DFT results

Q: What does TM give for Sr-site La (La_{Sr}) (4-fold site) in Sr5Ge3 (space group I4/mcm) (5% La) (remark: doubtful: the average over energy may be far from the value at the Fermi level itself, and can even change the other way)?
A: The density of states within about 0.4 eV of the Fermi level is 0.436 states/eV per atom.

Task: estimate the MS-B86bl result for Zr3TiMo2N6 (space group P-1).
Answer: density of states within about 0.4 eV of the Fermi level 0.393 states/eV per atom

Task: estimate the mBEEF result for N-site As (As_{N}) in La6Sn2NO (space group Fm-3m) (1 in 4).
Answer: density of states within about 0.4 eV of the Fermi level 0.836 states/eV per atom

Q: What does HSE give for Y2Co2Ga (space group P4/mbm)?
A: The density of states within about 0.4 eV of the Fermi level is 0.492 states/eV per atom, the spin polarisation near the Fermi level is -17.33 % and the largest spin moment on one atom is 1.628 μB.